DFT results

r²SCAN on HSE06 geometries predicts that C on O's site in HfO2 [Pca21] (charge +1, spin 1/2, on the O site with 4 Hf at a mean 2.18 Å, about C1 symmetry, nucleus: Hf with 6 O at 2.02 to 2.35 Å and 1 C at 2.51 Å, 2.51 Å from the atom with the most spin) (remark: the electron may be partly the host's own; the isotropic part lacks core polarization) has an A_iso(¹⁷⁷Hf) of 26.7 MHz and a ¹⁷⁷Hf anisotropic hyperfine parameter b (A∥ = a + 2b) of 6.59 MHz. transition-state theory on rev-vdW-DF2//r²SCAN+rVV10 gives the reaction Si2H6(g) → SiH3* + SiH3* (dissociative adsorption; SiH3 goes to the Si atom and SiH3 to the Ga atom) at the two atoms of one dimer (bare Si and bare Ga) on otherwise H-covered Si(001)-2×1 (2.36 nm² cell) (remark: r2SCAN+rVV10 missed its lab check on barriers) a lg(r/s⁻¹) per free surface site, gas → TS, 1 Torr, 400 °C of 1.5, a lg(r/s⁻¹) per free surface site, gas → TS, 1 Torr, 600 °C of 1.7, a lg(r/s⁻¹) per free surface site, gas → TS, 1 Torr, 800 °C of 1.9, a lg(r/s⁻¹) per free surface site, gas → TS, 1 Torr, 1000 °C of 2.1, a log10(k/s⁻¹) from the adsorbed state at 400 °C of 9.0 and a log10(k/s⁻¹) from the adsorbed state at 600 °C of 9.8. ωB97M-V//ωB97X-D3(BJ) gives the WF₄ + HF abstraction channel of the gas-phase H + WF₅ reaction (remark: spin-contaminated) a quantum tunnelling correction factor at 100 °C from the Eckart model for the highest transition state of 16, a quantum tunnelling correction factor at 200 °C from the Eckart model for the highest transition state of 4.5, a quantum tunnelling correction factor at 300 °C from the Eckart model for the highest transition state of 2.6 and a quantum tunnelling correction factor at 400 °C from the Eckart model for the highest transition state of 2. PBEsol ΔSCF on r²SCAN+rVV10 geometries predicts that a C atom (in a molecule with no bond to the surface; bonded to H, C and 2 Co) of intact adsorbed dicobalt hexacarbonyl tert-butylacetylene on a-SiO₂ (4.1 Si-CH₃/nm²) (0.69 nm⁻² coverage) (remark: its lab check passed, but had no case like this; one small patch, and a learned potential made the glass) has a C 1s core-level binding energy (CLBE, from the surface's pre-adsorption vacuum level, aligned to one measured peak) of 289.27 eV. ωB97M-V without VV10//ωB97X-D3(BJ) gives gaseous HfEtCl2 (name: dichloro(ethyl)hafnium) (remark: not checked against measurements) an isotropic static electronic polarizability of 14.8 Å³. r²SCAN gives an additional vanadium atom in the amorphous SiO₂ matrix (charge +3 e, most stable site in each amorphous cell, cell-averaged) (remark: a learned potential made the glass) a Bader charge on the V atom of 1.95 e and a spin moment of the whole cell (N↑ − N↓) of 2 μ_B. r²SCAN gives an O atom (bonded to 2 In and 2 Zn; 2.67 Å from the defect) at interstitial H (charge -1; as H on metal; nearest metals Zn at 1.6 Å, Zn at 1.9 Å, In at 2.7 Å, Zn at 2.9 Å and Zn at 2.9 Å) in amorphous In-Zn oxide (In:Zn = 1:3) (remark: not checked against measurements; a learned potential made the glass; usually not the lowest form at this charge; includes a lasting rearrangement of the glass; without the cell's charged background, about 0.2 eV higher per unit of positive charge; with the core hole its sign may differ) an initial-state O 1s binding energy relative to the average for oxygen in the defect-free film of 0.38 eV and an initial-state ΔBE(O 1s) vs. the same atom without the defect of 0.11 eV. DD-RSH-CAM predicts that a ruthenium substitutional on yttrium in trigonal yttrium oxyfluoride has a spectral width of the emission at T = 300 K (h⁺ capture, initial q = -1) of 0.75 eV. transition-state theory on rev-vdW-DF2//r²SCAN+rVV10 gives the reaction H* + H* → H2(g) (recombinative desorption) at neighbouring atoms of two dimers in one row (Si-H and Si-H) on otherwise clean Si0.75Ge0.25(001)-2×1, strained to the lattice of Si (−1.0%) (2.36 nm² cell) (remark: r2SCAN+rVV10 missed its lab check on barriers; one random arrangement of the alloy) a log10 of the rate constant in s⁻¹ at 400 °C of 0.7, a log10 of the rate constant in s⁻¹ at 600 °C of 3.6, a log10 of the rate constant in s⁻¹ at 800 °C of 5.5 and a log10 of the rate constant in s⁻¹ at 1000 °C of 6.7. rev-vdW-DF2 predicts that Ni₃Si₂ [Cmcm] has a d_min(Ni-Ni) of 2.498 Å, a shortest nickel-silicon distance of 2.250 Å and a d_min(Si-Si) of 2.727 Å. HSE06 on r²SCAN geometries predicts that an O atom (bonded to 2 In and 2 Ga; 2.98 Å from the defect) at interstitial H (charge +1; as a hydroxyl; nearest metals Ga at 2.4 Å, Ga at 2.5 Å, In at 2.7 Å, Ga at 2.8 Å and In at 3.5 Å) in a-InGaZnO₄ at a low density of 5.53 g/cm³ (remark: such values missed their lab check; a learned potential made the glass) has a ¹⁷O quadrupolar coupling constant C_Q of -3.09 MHz. transition-state theory on ωB97M-V//r²SCAN+rVV10 gives aniline adsorbed on β-Si₃N₄(0001) with Cl and NH coverages of 6.0 and 6.0 nm⁻² (cell footprint 1.50 nm², gas pressure set to 10 Pa) (remark: not checked against measurements) a log10 of the equilibrium fractional coverage of the molecular (non-dissociated) precursor state at 250 °C, ignoring its reactions of -8.7. r²SCAN predicts that Ag impurity in molybdenum mononitride [Pnma] (element-rich limits at μi = μi(pure element) or where a vacancy formation energy reaches zero, other compounds neglected) (remark: this method missed its lab check; the perfect host can distort, which makes this less sure; this route is in doubt) has an equilibrium Ea for Mo-vacancy-assisted diffusion from the ground-state site, Mo-rich of 3.31 eV and a N-rich equilibrium activation enthalpy of diffusion via V_Mo, with its most stable site as the zero of energy of 2.29 eV. RPBE on rescaled r²SCAN geometries predicts that a freestanding nanowire (growth direction [110], diameter 0.66 nm) of aluminum [Fm-3m] (temperature 300 K, axial current flow, 6 atoms in the 1D unit cell) (remark: not checked against measurements) has a ballistic conductance at -0.2 eV relative to the Fermi level of 6.90 G₀, a ballistic conductance at -0.1 eV relative to the Fermi level of 7.83 G₀, a ballistic conductance at +0.1 eV relative to the Fermi level of 9.95 G₀ and a ballistic conductance at +0.2 eV relative to the Fermi level of 9.10 G₀. DD-RSH-CAM predicts that As on Te's site in 2H-MoTe2 [P63/mmc] (remark: may be too deep; this method missed its lab check) has a transition level ε(0/1-) measured from the VBM of 0.28 eV and a transition level ε(0/1-) measured down from the CBM of 0.86 eV. RPBE on r²SCAN+rVV10 geometries predicts that lone rhenium adatom on suspended monolayer graphene with a subnanometre one-ring pore (six C atoms removed) whose 6 edge atoms are each capped by one fluorine atom (remark: the same calculation in r2SCAN+rVV10 missed its lab check; a second code binds it more weakly) has a transition-state energy for penetration relative to the free atom of 1.08 eV.